According to rev-vdW-DF2, the band of the symmetric C-H stretch of CH2 bonded to C and O (3 modes per cell) at the reacting site after the step O-H* + Hf(OEt)4 → O-Hf(OEt)3* + EtOH on α-cristobalite SiO2(101) with 4.9 single silanols per nm² (1.6 nm² cell) (remark: the product may have lower forms) has a mean bond distance of the stretching bonds of 1.107 Å.